Compound  Symmetry  System  Method  Density of electronic states g(E) within roughly 0.2 eV on either side of the Fermi level [states/eV per atom]
TiRh2  Cmmm  -  rev-vdW-DF2  0.699
(001) monoclinic PtIrCa4 surface  C2/c  slab thickness = 7.8 Å  DFT (LDA)  0.547